| compound | space group | method | remark | lowest optical phonon at the zone centre (negative if imaginary) [cm⁻¹] |
|---|---|---|---|---|
| KLuTe$_4$ | P4/nbm, no. 125 | PET-OMat-S (machine-learned potential) | - | 28.81 |
| Mg$_2$Fe$_{10}$As$_3$P | C2, no. 5 | MACE-MPA-0 (machine-learned potential) | doubtful: it relaxed to a cell whose proportions differ from the given one's by over 8% | 36.18 |
| ZnRhTe | F$\bar{4}$3m, no. 216 | SOGGA | - | 146.4 |
| Pb$_2$LaBiO$_6$ | C2/m, no. 12 | SOGGA | - | -34.68 |